First-principles data

DFT (r2SCAN) run on hexagonal Ga2CoTi6 (space group P-62m, no. 189) finished: lattice constant a = 7.296 Å, lattice constant c = 3.085 Å, density = 5.670 g/cm³, mean distance to the nearest neighbour = 2.575 Å
DFT (PBEsol) run on orthorhombic In3Au2Sb2 (space group Fmm2, no. 42), at 2 GPa finished: volume = 22.2 Å³ per atom
GFN1-xTB (tight binding) run on hexagonal TiSe2 (space group P6_3mc, no. 186), at 4 GPa finished: density of states within about 0.2 eV of the Fermi level = 2.039 states/eV per atom
PET-OMat-S (machine-learned potential) run on tetragonal Sn2CoCa (space group P4/nmm, no. 129), at 6 GPa (remark: doubtful: it relaxed to a cell whose proportions differ from the given one's by over 8%) finished: volume = 20.6 Å³ per atom
PET-MAD-S 1.6 (machine-learned potential) run on orthorhombic ordered Cd0.75Zn0.25S0.5Te0.5 (space group Pmm2, no. 25) finished: bulk modulus = 50 GPa
SevenNet-l3i5 (machine-learned potential) run on trigonal ordered Sn0.4375Ge0.4375Si0.125 (space group P3m1, no. 156) finished: volume = 28.3 Å³ per atom
rSCAN run on tetragonal Al2Ir2Fe2NiTi (space group P-4m2, no. 115) (remark: not the ground state) finished: density of states within about 0.2 eV of the Fermi level = 0.589 states/eV per atom, spin polarisation near the Fermi level = -45.36 %, largest spin moment on one atom = 2.454 μB
SevenNet-l3i5 (machine-learned potential) run on monoclinic PbSnFe10 (space group C2/m, no. 12) (remark: doubtful: it relaxed to a cell whose proportions differ from the given one's by over 8%) finished: formation energy = 0.14 eV per atom
DFT (LDA) run on tetragonal Nb2TaCa4LiO12 (space group I4/mmm, no. 139) (remark: doubtful: it includes the strain energy of another functional's geometry) finished: formation energy = -3.06 eV per atom
SevenNet-l3i5 (machine-learned potential) run on MgLa3Ce3Sn (space group P-4m2), +1% biaxial strain in the (110) plane finished: energy relative to the unstrained cell = 0.988 meV/atom, mean in-plane stress, positive in tension = 0.509 GPa
DFT (r2SCAN) run on Nb2V3Fe (space group R-3m), -1.6% biaxial strain in the (0001) plane finished: volume = 14.3 Å³ per atom
rVV10 run on Ge2H4O2SSe (space group Pc) finished: calculated band gap = 1.79 eV
DFT (PBEsol) run on tetragonal CuPd6Pt (space group P4/mmm, no. 123), on the lattice of PtPd6Au finished: density of states within about 0.2 eV of the Fermi level = 1.796 states/eV per atom
DFT (r2SCAN) run on tetragonal Sr2CaNBi (space group P4/mmm, no. 123) finished: mean electron effective mass = 0.12 electron masses
MACE-MPA-0 (machine-learned potential) run on trigonal ordered CdS0.5Se0.25Te0.25 (space group P3m1, no. 156), -3% uniaxial strain along [0001] finished: volume = 29.5 Å³ per atom
DFT (r2SCAN) run on rhombohedral TlLaS2 (space group R-3m, no. 166), on the lattice of LaTlSe2 finished: hole mass (harmonic mean over directions) = 0.525 m_e, shear modulus (Hill average) = 17.39 GPa, Young's modulus (Hill average) = 43.07 GPa, elastic constant C11 = 62.92 GPa, elastic constant C12 = 16.70 GPa